Simulation summary

The initial uptake of MoCl5 after the inhibitor acetylacetone (enol) (100 Pa; a full layer wherever it stays) on bare Ru(0001) as against amorphous SiO2 with 4.1 × 10¹⁴ OH/cm² (precursor at 10 Pa) was studied in transition-state theory on r2SCAN+rVV10 (no better than guessing on published processes) (remark: this method missed its lab check on sticking probabilities; first steps on ideal surfaces, not a film's selectivity; one patch of a glass that a learned potential made; the slab has a lower form; this approach missed its lab check on selectivity; uptake on Ru(0001) is rough; uptake on SiO2 may be too low), where its log10 of the uptake rate ratio of Ru(0001) to SiO2 at 250 °C equals 1.0, its log10 of the uptake rate ratio of Ru(0001) to SiO2 at 400 °C equals 1.8 and its log10 of the uptake rate ratio of Ru(0001) to SiO2 at 550 °C equals 2.2.